Simulation summary

Task: estimate the HISS result for C4O6 (P2_1/c, No. 14).
Answer: computed smallest valence-to-conduction band gap at the same k-point 5.893 eV

Task: estimate the HISS+SOC result for Zr2Ru3In (P4/mmm).
Answer: volume per atom 16.8 Å^3/atom

Q: What does PBEsol give for Zr3MoPd2Si3 (Amm2, No. 38)?
A: The density of states N(E) averaged over approximately E_F ± 0.2 eV is 0.496 states/eV per atom, the VRH shear modulus G is 79.19 GPa, the Young's modulus E in the Hill approximation is 207.2 GPa, the ν_VRH is 0.308, the longitudinal wave velocity of the polycrystalline aggregate is 6.135 km/s and the polycrystalline transverse sound velocity is 3.230 km/s.

Task: estimate the PBEsol result for Ba3SrO4 (Cmmm, No. 65).
Answer: formation energy -2.63 eV per atom

Task: estimate the PBEsol result for CdPb3Sn2S6 (Pm, No. 6).
Answer: unit-cell parameter a 5.853 Å, lattice parameter b 4.056 Å, c 12.22 Å, ρ 6.661 g/cm^3, nearest-neighbor distance averaged over all atoms 2.783 Å and β angle of the conventional unit cell 90.22 degrees

Q: What does HSE06 give for ScMnAsO (P4/nmm, No. 129) ((001) in-plane biaxial strain of -0.5%) (remark: doubtful; without LO-TO splitting)?
A: The highest-frequency Γ mode without LO–TO splitting is 499 cm-1.

Q: What does r2SCAN give for CaS2 (C2/c, No. 15)?
A: The low-frequency dielectric constant is 10.9.

Q: What does r2SCAN give for Ta2W5 (R-3m, No. 166)?
A: The unit-cell parameter a is 4.519 Å, the c is 19.46 Å, the ρ is 18.54 g/cm^3 and the nearest-neighbor distance averaged over all atoms is 2.735 Å.

Q: What does PET-MAD-S 1.6 (machine-learned potential) give for TlSeS (P21/c)?
A: The incompressibility is 26 GPa.

Task: estimate the rVV10 result for ErSBr (Pmmn).
Answer: volume per atom 28.8 Å^3/atom

Q: What does DD-r²SCANH give for BaGeF4 (Amm2)?
A: The computed bandgap is 6.94 eV.

Task: estimate the HISS result for HfTiSnO6 (P312, No. 149) (at 3 gigapascals).
Answer: computed bandgap 4.52 eV